$\mathrm{Cu_{Si}}$ in alpha-quartz SiO$_{2}$ (space group P3$_{2}$21) (charge -2, spin 1/2, about C2 symmetry, nucleus: O with 1 Si at 1.56 Å and 1 Cu at 1.92 Å, 1.92 Å from the atom with the most spin, mean of 2 alike) was studied in hybrid DFT (HSE06), where its local p-channel spin population (PAW-sphere projection) equals 0.029 electrons.

Within hybrid DFT (HSE06), Fe on Hf's site in HfZrO4 (space group Pc) (polar orthorhombic phase, Hf and Zr in alternate (001) planes, charge 0, spin 3, about C1 symmetry, nucleus: O with 1 Fe at 2.08 Å, 2 Zr at 2.11 to 2.24 Å and 1 Hf at 2.23 Å, 2.08 Å from the atom with the most spin) (remark: a lower, rearranged state exists) is found to have a local p-channel spin population (PAW-sphere projection) of 0.081 electrons.

Within hybrid DFT (HSE06), $\mathrm{O_{i}}$-$\mathrm{Va_{Si}}$ in beta-Si$_{3}$N$_{4}$ (space group P6$_{3}$/m) (charge +3, spin 1/2, about C1 symmetry, nucleus: N with 1 N at 1.36 Å and 2 Si at 1.77 to 1.83 Å, 1.36 Å from the atom with the most spin) is found to have a local p-channel spin population (PAW-sphere projection) of 0.062 electrons.

$\mathrm{P_{Si}}$ in sinoite (Si$_{2}$N$_{2}$O) (charge -2, spin 1/2, about C1 symmetry, nucleus: O with 1 Si at 1.62 Å and 1 P at 1.63 Å, 1.63 Å from the atom with the most spin) was studied in hybrid DFT (HSE06) (remark: this charge is never the stable one), where its local p-channel spin population (PAW-sphere projection) equals 0.037 electrons.

Interstitial Mo in monoclinic HfO2 (space group P21/c) (charge -1, spin 1/2, about C1 symmetry, nucleus: O with 3 Hf at 2.12 to 2.14 Å and 1 Mo at 2.14 Å, 2.14 Å from the atom with the most spin) was studied in hybrid DFT (HSE06), where its local p-channel spin population (PAW-sphere projection) equals 0.015 electrons.

Within hybrid DFT (HSE06), $\mathrm{Va_{O}}$ in theta-Al$_{2}$O$_{3}$ (charge +1, spin 1/2, on the O site with 3 Al at a mean 1.83 Å, about Cs symmetry, nucleus: O with 3 Al at 1.76 to 1.89 Å, 3.45 Å from the atom with the most spin, mean of 2 alike) (remark: this charge is never the stable one) is found to have a local p-channel spin population (PAW-sphere projection) of 0.009 electrons.